DFT results

Compound  Case  Theory  Remark  Bader charge QB (reacting W, TS) [e]  Bader charge QB (reacting F, TS) [e]
α-cristobalite SiO2(101) with 4.9 single silanols per nm²  reaction O-WF5* + glycol → O-WF4(OCH2CH2OH)* + HF (co-reactant's ligand exchange; following O-H* + WF6 → O-WF5* + HF; the grafted W is bonded to one O of the surface), 1.63 nm² cell  r2SCAN+rVV10  charges from the smooth valence density  3.34  -0.71